Simulation summary

| Compound | Space group | System | Functional | Azimuthally averaged tensile surface stress [N/m] |
|---|---|---|---|---|
| CaInAlS4 | Cmcm | (110) surface, ending in InAl over S | r2SCAN | 0.4 |
| SrCaSiO4 (calcium strontium orthosilicate) | P21/m | (001) slab, terminated by Sr over O | r2SCAN | 0.3 |
| (011) Co4Ni3 surface | Immm | terminated by a half-occupied layer of Ni over Ni and Co | r2SCAN | 0.8 |
| (010) K2MnP2S6 surface | P21/c | terminated by K over S | r²SCAN+rVV10 | -0.2 |
| (101) tetragonal perovskite strontium tantalum oxynitride surface | - | terminated by a half-occupied layer of SrN over O | r2SCAN | -1.5 |
| (10-10) Y2In surface | P63/mmc | terminated by YIn over 2 Y | r2SCAN | 1.4 |
| (100) L21 Pd2ZrIn surface | - | terminated by a half-occupied layer of Pd over ZrIn | r2SCAN | 1.9 |
| KCd4As3 | R-3m | (10-14) surface, ending in Cd over Cd and As | r²SCAN+rVV10 | 0.2 |
| (110) HfZrCuSi4 surface | Cmcm | terminated by Hf over Si | r2SCAN | 0.9 |
| UGeS | P4/nmm | (100) surface, ending in half a plane of UGeS over UGeS | r2SCAN | 1.0 |
| (100) Nb4FeSi surface | P4/mcc | terminated by a half-occupied layer of Si over Nb | r2SCAN | 1.1 |
| (110) TiFe4Sn surface | F-43m | terminated by a half-occupied layer of Fe over TiFe2Sn | r2SCAN | 1.1 |
| BaMg2Se3 | Immm | (011) surface, ending in half a plane of Ba over Se | r²SCAN+rVV10 | 0.5 |
| (010) PuTcB4 surface | Pbam | terminated by 2 B over Pu | r2SCAN | 0.6 |
| (130) Zr4CuO2 surface | Cmcm | terminated by Cu over Zr | r2SCAN | 2.3 |
| (10-11) delafossite CuRhO2 surface | - | terminated by a half-occupied layer of Cu over O | r2SCAN | 0.8 |